compound; symmetry; theory; result
Ni10Sn5P3; P-1, No. 2; r²SCAN; "number of electrons in occupied 3p states per P atom 3.8; band center ε_3p − EF of occupied P states -5.33 eV"
Sc2FeIrGa4; Amm2, No. 38; r²SCAN; "number of electrons in occupied 3d states per Sc atom 1.8; band center ε_3d − EF of occupied Sc states -2.06 eV; number of electrons in occupied 3d states per Fe atom 6.7; band center ε_3d − EF of occupied Fe states -2.58 eV; number of electrons in occupied 5d states per Ir atom 8.1; band center ε_5d − EF of occupied Ir states -2.91 eV"
Li3Ca2IrO6; C2/m; r²SCAN; "number of electrons in occupied 5d states per Ir atom 6.4; iridium 5d band centre (filled states only, valence band top at zero) -4.45 eV; number of electrons in occupied 2p states per O atom 5.2; oxygen 2p band centre (filled states only, valence band top at zero) -3.24 eV"
TaRhTe4; Pmn21, No. 31; r²SCAN+rVV10; "number of electrons in occupied 4d states per Rh atom 8.3; band center ε_4d − EF of occupied Rh states -3.40 eV; number of electrons in occupied 5d states per Ta atom 4.0; band center ε_5d − EF of occupied Ta states -3.02 eV; number of electrons in occupied 5s states per Te atom 1.8; band center ε_5s − EF of occupied Te states -11.76 eV"